Calculated properties

r2SCAN+rVV10 with HSE06 band edges gives a Mo(100) (Im-3m) contact to SrCeN2(10-14) (R-3m) (remark: this method failed a lab check: a barrier's change between two metals on one substrate) an electron barrier of 0.23 eV and a hole barrier of 1.74 eV.
r2SCAN+rVV10 with HSE06 band edges predicts that a NiB(110) (Cmcm) contact to HfO2(111) (P2_1/c) (remark: this method failed a lab check: a barrier's change between two metals on one substrate) has an electron barrier of 1.79 eV and a hole barrier of 3.87 eV.
r2SCAN+rVV10 with HSE06 band edges predicts that In(101) deposited on lithiophosphate-structured Li3PO4(110) has an electron barrier of 4.18 eV.
r2SCAN+rVV10 with HSE06 band edges gives a SrNb4O6(001) (P4/mmm) contact to Li3TaO4(001) (C2/c) (remark: this method failed a lab check: a barrier's change between two metals on one substrate) an electron barrier of 2.18 eV and a hole barrier of 3.98 eV.
r2SCAN+rVV10 with HSE06 band edges gives P-6m2 ZrTe(11-20) on Fm-3m CeO2(111) (remark: this method failed a lab check: a barrier's change between two metals on one substrate) an electron barrier of 0.70 eV and a hole barrier of 2.77 eV.
r2SCAN with HSE06 band edges gives Mg2Er on 4H-SiC(000-1) (remark: this method failed its lab check; 4f levels left out) an electron barrier of 1.53 eV and a hole barrier of 1.61 eV.
r2SCAN+rVV10 with HSE06 band edges predicts that Cu(001) on YTaO4(−111) (M′-fergusonite structure) has an electron barrier of 1.57 eV.
r2SCAN+rVV10 with HSE06 band edges predicts that the Ir(110)/1L h-BN junction has an electron barrier of 2.333 eV and a hole barrier of 3.288 eV.
r2SCAN+rVV10 with HSE06 band edges gives a CuAl(001) (C2/m) contact to K3P(10-10) (P6_3/mmc) (remark: this method failed a lab check: a barrier's change between two metals on one substrate) an electron barrier of 0.28 eV and a hole barrier of 0.60 eV.
r2SCAN+rVV10 with HSE06 band edges predicts that a TaC(100) (Fm-3m) contact to ScTaO4(010) (P2/c) (remark: this method failed a lab check: a barrier's change between two metals on one substrate) has an electron barrier of 0.82 eV and a hole barrier of 4.97 eV.
r2SCAN with hybrid band edges predicts that Mg0.6P0.4O1.6 on a 1L WS2 substrate (remark: a learned potential made the glass; this method failed its lab check) has an electron barrier of 3.251 eV and a hole barrier of 3.06 eV.
r2SCAN+rVV10 with HSE06 band edges predicts that a Ti3AlC(100) (Pm-3m) contact to Ag2GeS3(110) (Cmc2_1) (remark: this method failed a lab check: a barrier's change between two metals on one substrate) has an electron barrier of 0.26 eV and a hole barrier of 1.36 eV.
r2SCAN+rVV10 with HSE06 band edges predicts that Tl(0001) deposited on thortveitite-structured Y2Si2O7(111) has an electron barrier of 2.20 eV.
r2SCAN+rVV10 with HSE06 band edges predicts that NiAl(110) on HfO2(101) (tetragonal zirconia structure) has an electron barrier of 2.18 eV.
r2SCAN+rVV10 with HSE06 band edges predicts that a NiSi2(111) (Fm-3m) contact to Ba3As14(010) (P2_1/c) (remark: this method failed a lab check: a barrier's change between two metals on one substrate) has an electron barrier of 0.78 eV and a hole barrier of 0.97 eV.
r2SCAN+rVV10 with HSE06 band edges predicts that a LaSe(100) (Fm-3m) contact to Ca3PN(100) (Pm-3m) (remark: this method failed a lab check: a barrier's change between two metals on one substrate) has an electron barrier of 0.45 eV and a hole barrier of 1.17 eV.
r2SCAN+rVV10 with HSE06 band edges gives the Cu(110)/1L WSe2 junction (remark: this method failed a lab check: a barrier's change between two contacts, against spectra) an electron barrier of 0.644 eV and a hole barrier of 1.105 eV.
r2SCAN with HSE06 band edges predicts that NiBi2/CdSe(0001) (remark: this method failed its lab check) has an electron barrier of 0.11 eV and a hole barrier of 1.31 eV.
r2SCAN+rVV10 with HSE06 band edges predicts that a CoPt(001) (P4/mmm) contact to MgSc2S4(100) (Fd-3m) (remark: this method failed a lab check: a barrier's change between two metals on one substrate) has an electron barrier of 0.68 eV and a hole barrier of 1.93 eV.
r2SCAN+rVV10 with HSE06 band edges gives Pd(001) deposited on Si3N4(10−10) (β-silicon nitride type) an electron barrier of 3.84 eV.
r2SCAN+rVV10 with HSE06 band edges gives a Hf(0001) (P6_3/mmc) contact to LaYO3(100) (Pnma) (remark: this method failed a lab check: a barrier's change between two metals on one substrate) an electron barrier of 1.60 eV and a hole barrier of 4.76 eV.
r2SCAN+rVV10 with HSE06 band edges predicts that Tl(0001) deposited on berlinite-structured GaPO4(01−12) has an electron barrier of 2.64 eV.
r2SCAN with HSE06 band edges gives ScSb/6H-SiC(000-1) (remark: this method failed its lab check) an electron barrier of 0.66 eV and a hole barrier of 2.25 eV.
r2SCAN+rVV10 with HSE06 band edges predicts that the CoSi2(110)/1L WSi2N4 junction (remark: this method failed a lab check: a barrier's change between two contacts, against spectra) has an electron barrier of 1.772 eV and a hole barrier of 0.922 eV.